First-principles data

Task: estimate the transition-state theory on optB88-vdW//r2SCAN+rVV10 result for the reaction SiMe3(NMe2) → SiMe3* + NMe2* (SiMe3(NMe2) = (dimethylamino)trimethylsilane) on 0.50 ML O/Mo(110) in the (2×1) phase (3-fold hollow sites) (cell footprint 1.12 nm², gas pressure set to 10 Pa) (remark: r2SCAN+rVV10 missed its lab check on sticking probabilities).
Answer: log10 of the first-order rate constant for reaction of the adsorbed species, in s⁻¹, at 250 °C 6.2

Q: What does HSE06 ΔSCF on r2SCAN+rVV10 geometries give for a C atom (bonded to 3 H and C; one of 2 alike) of intact adsorbed iPrOH on bare Si(100), with buckled dimers (p(2×2)) (coverage 0.85 per nm²)?
A: The binding energy Eb of the carbon 1s level with respect to the vacuum level of the surface without adsorbates (calibrated to one measured line) is 290.53 eV.

Q: What does HSE06 hybrid DFT give for the (V_N–V_Ga) defect complex in wurtzite GaN in P63mc (charge -1, spin 1/2, about C1 symmetry, nucleus: N with 3 Ga at 1.92 to 1.93 Å, with the most spin)?
A: The l = 1 component of the spin population in the atom's PAW sphere is 0.539 electrons.

Task: estimate the ωB97M-V//ωB97X-D3(BJ) result for the gas-phase dissociation Sn(NEtMe)2⁻ → Sn(NEtMe) + NEtMe⁻ (remark: not checked against measurements).
Answer: dissociation energy D_0 2.43 eV

Task: estimate the transition-state theory on ωB97M-V//PBE0-D3(BJ) result for the gas-phase reaction Li(NEt2) → LiH + EtN=CHMe (remark: not checked against measurements; the saddle lies below the separated products).
Answer: log10 of the first-order rate coefficient at the high-pressure limit, in s⁻¹, at 200 °C 3.2, log10 of the first-order rate coefficient at the high-pressure limit, in s⁻¹, at 300 °C 5.8 and log10 of the first-order rate coefficient at the high-pressure limit, in s⁻¹, at 400 °C 7.1

Task: estimate the ωB97X-D3(BJ) result for the gas-phase ligand exchange IrCl3 + BH3 → IrHCl2 + BH2Cl.
Answer: ΔSr(T = 298 K, P = 1 bar) 13.2 J/(mol K) and vibrational zero-point term in ΔrH 1.6 kJ/mol

Task: estimate the transition-state theory on rev-vdW-DF2//r2SCAN+rVV10 result for MoO2Cl2 adsorbed on a full inhibitor layer of aniline (bound by aniline + OH* → C6H6N* + H2O; 3.4 per nm²) on a-SiO2 slab with 4.1 surface OH per nm² (cell footprint 1.45 nm², gas pressure set to 10 Pa) (remark: not checked against measurements; one patch of a glass that a learned potential made; the slab has a lower form; with estimated vibrations).
Answer: log10 of the equilibrium site occupancy (fraction of sites) by the intact molecule at 400 °C, neglecting reactions -9.6

Task: estimate the rev-vdW-DF2 result for Ru(CH3C(CH)CHC(CH2)CH3)(EtCp) adsorbed on Ru(10-15) (remark: this method missed its lab check).
Answer: formation energy (reference species: Ru(s), CH4(g), H2(g)) 9.14 eV